Calculated properties

HSE06+D3 gives Mg(OH)Cl in P63mc (remark: with a line 85% as strong at 380 cm⁻¹) a frequency of the strongest infrared line in HSE06 of 738 cm⁻¹.